Calculated properties

Task: estimate the PBEsol result for the (100) surface of SrMg2Ag4 [I4/mmm, No. 139] (14.3 Å thick film).
Answer: average DOS within approximately ±0.2 eV of the Fermi level 0.457 states/eV per atom

Task: estimate the BEEF-vdW result for the (110) surface of Co2Ni2GeSi3 [Fmm2] (11.0 Å film).
Answer: average DOS within approximately ±0.2 eV of the Fermi level 0.544 states/eV per atom and largest local spin magnetic moment μ_spin 0.298 Bohr magnetons

Q: What does HSE12s give for the (010) surface of BaCu2Ga5 [Immm] (14.2 Å film)?
A: The average DOS within approximately ±0.2 eV of the Fermi level is 0.254 states/eV per atom.

Task: estimate the r²SCAN+SOC result for TaSn [P2_13, No. 198].
Answer: average DOS within approximately ±0.2 eV of the Fermi level 0.336 states/eV per atom